DFT results

Task: estimate the optB88-vdW//r2SCAN+rVV10 result for the reaction O-[C6H12BO2]* + HfCl4 → O-HfCl3* + [C6H12BO2]Cl at a full inhibitor layer of pinacolborane (bound by HBpin + H* → BC6H12O2* + H2; 3.3 per nm²) on amorphous HfO2 with 6.7 OH per 100 Å² of surface (cell footprint 1.19 nm²) (remark: not checked against measurements; a surface atom is drawn up, over an unknown barrier; includes a rearrangement of the surface; one patch of a glass that a learned potential made; other bonds change too).
Answer: reaction energy (from the separated reactants to the adsorbed products) -0.13 eV and reaction energy (from the separated reactants to the separated products) 0.20 eV